Computed values

substitutional N replacing O at the monoclinic HfO2 (011) twin boundary, q = -1, 1 solute atom per 1.13 nm²
functional: DD-PBE0
remark: not checked against measurements; no finite-size charge correction; the two grains differ in potential
solute segregation energy to the energetically preferred site from a substitutional site in bulk HfO2 (negative if bound): -0.55 eV